1. RuZnSr2O6(001) surface (space group C2/m), half a layer of Zn termination above O: DFT-r2SCAN vertical relaxation of surface zinc (negative towards the centre of the slab) -0.58 Å
2. ZnDy2S4 (space group Pnma), H in an interstitial position, at the allowed chemical potentials that minimize its formation energy: r2SCAN with HSE06 band edges (remark: further charges may be stable) formation energy ΔE_f with the Fermi level at the center of the bandgap 1.40 eV
3. Cu2Cd0.25Mn0.75GeS4 (space group Pmn21), random alloy: DFT-r2SCAN site-averaged size of the atomic-sphere spin moment on manganese 4.16 μ_B
4. WCuBa2O6(101) surface (space group I4/mmm), half a layer of Cu termination above BaO2: DFT-r2SCAN position of filled surface states above the valence band edge 0.13 eV, empty surface state depth below E_C 0.72 eV, scalar surface stress ½ Tr f (positive if tensile) -0.5 N/m
5. beta-Ga2O3 (space group C2/m), Be on Ga's site next to a vacancy of Ga: DFT-HSE06 (remark: Be_Ga–v_Ga(-4) may not be converged; Be_Ga–v_Ga can rearrange into a lower defect) M_tot (q = -4) 0 μ_B
6. Mg0.625Cr0.375O (space group Fm-3m), random alloy: DFT-r2SCAN (remark: The cell didn't keep the structure that is given, since it was strained by 7%, so its values are those of a distorted form) cell volume per atom 9.9 Å³/atom
7. 2H-barium nickel trioxide (space group P63/mmc), missing O atom: r2SCAN with HSE06 band edges emission FWHM at 300 K for hole capture in charge state 0 0.48 eV
8. BN (space group F-43m), Be on B's site: DD-RSH-CAM (remark: further charges may be stable) charge-state transition level (0/-1) referenced to the VBM 0.67 eV, charge-state transition level (0/-1) under the CBM 5.89 eV [observed: BN (zinc blende, F-43m): defect level above the valence band = 0.3 eV (for Be, acceptor, activation energy, electrical measurements)]
9. hexagonal La2O3 (space group P-3m1), Sr on La's site next to Y on La's site: PBE0 (remark: the host may rearrange around Sr_La–Y_La(+1)) charge-state transition level (+1/0) referenced to the VBM 0.85 eV
10. InZr2C MAX phase(10-10) surface (space group P63/mmc), In (out of Zr2In) termination above 2 Zr (out of Zr2In) and 2 C: DFT-r2SCAN electron work function 3.71 eV
11. Sn(SO3)2 (space group P21/c), interstitial H: r2SCAN with HSE06 band edges charge-state transition level (+1/-1) referenced to the VBM 3.09 eV, charge-state transition level (+1/-1) under the CBM 1.29 eV
12. monoclinic Cu2GeS3 (space group Cc), (11-1) surface, ending in CuGe over 2 S and CuGe, from the bulk band edges: DFT-r2SCAN ionization potential (IP) 4.77 eV
13. TbPS4 (space group I41/acd), (213) surface, ending in S (out of PS) over 2 S (out of Tb2S2), S, 2 S, 2 Tb (out of Tb2S2), P (out of PS) and P3S3: DFT-r2SCAN vertical relaxation of surface sulfur (negative towards the centre of the slab) -0.42 Å
14. chalcopyrite CuBSe2 (space group I-42d), electron trapped by its own lattice distortion: DFT-r2SCAN (remark: no self-trapped carrier was found) E_ST 0.00 eV
15. Pt3Ni(10-10) surface (space group P63/mmc), NiPt termination above 2 Pt: DFT-r2SCAN on-site magnetic moment μ of the outermost Ni atoms 1.10 μ_B
16. Cr2CaBaO8(10-10) surface (space group P-3m1), O (out of CrO2) termination above CrO (out of CrO2) and 2 O: DFT-r2SCAN E_surf 0.52 J/m²